First-principles data

Cd₂Zn₃O₅ (cadmium zinc oxide) [Cm, No. 8] (-1.2% [100] uniaxial strain) was studied in HSE06, where its lowest zone-center optical phonon frequency (negative if imaginary) equals 61.29 cm^-1.
Within r2SCAN, KCd2InTe3Se [Cm] is found to have a ρ of 4.916 g/cc, a nearest-neighbor distance averaged over all atoms of 2.770 Å, a lattice constant a of 9.434 Å, a lattice parameter b of 9.679 Å, a unit-cell parameter c of 7.395 Å and an angle β between the conventional lattice vectors a and c of 122.8 deg.